First-principles data

In2O3 (P-3m1, #164) by PBE => theoretical density 7.095 g/cm³, average nearest-neighbor distance 2.181 Å, lattice constant a 3.444 Å, lattice parameter c 6.325 Å, avg. NN distance at the In site (7 neighbors) 2.347 Å [measured: In2O3 (cubic, Ia-3): density = 7.18 g/cm³ (298 K)]